Compound & Symmetry & Case & Theory & Result \\
\hline
CsNiS2 & Immm & - & r2SCAN+rVV10 & largest local moment 1.05 μB; magnetic polarization J 0.00 T; energetic preference for ferromagnetism over the lowest-lying alternative ordering -121 meV per magnetic atom \\
PbTa2O6 & P4/mmm & no spin & r²SCAN & average volume per atom 13.8 Å3/atom \\